Calculated properties

Task: estimate the PBEsol result for Be2C (Fm-3m) (-2.25% uniaxial strain along [111]).
Answer: hole effective mass (harmonic mean over directions) 0.295 m0, E_strain 5.349 meV atom⁻¹ and uniaxial stress (+ tensile, − compressive) -11.62 GPa

Q: What does PBE give for Sn2ZrTiO6 (R3m)?
A: The hole effective mass (harmonic mean over directions) is 0.778 m0 and the E − E(Amm2) is -6.28 meV atom⁻¹.